Simulation summary

- TcRb<sub>2</sub>CsCl<sub>8</sub> in P2/m: r2SCAN+rVV10 effective electron mass in the a direction 0.14 m_0
- Sr<sub>2</sub>Si<sub>2</sub>O<sub>5</sub>(OH)<sub>2</sub>·H<sub>2</sub>O in Fdd2: DFT-r2SCAN electron effective mass along the b axis 0.46 m_0, effective electron mass in the a direction 0.47 m_0, c-axis electron effective mass 0.47 m_0
- P4S3I2 in P-1: r2SCAN+rVV10 electron effective mass m<sub>e</sub>* at 34° to [1−10] 2.4 m_0, electron effective mass m<sub>e</sub>* at 27° to [110] 5.6 m_0, electron effective mass m<sub>e</sub>* at 18° to [01−1] 9.1 m_0
- HgTi2Br6 in C2/m: r2SCAN+U+rVV10 electron effective mass along the b axis 3.9 m_0, m<sub>e</sub>* at 18° from the (100) plane normal 4.5 m_0, m<sub>e</sub>* (18° from [001]) 7.6 m_0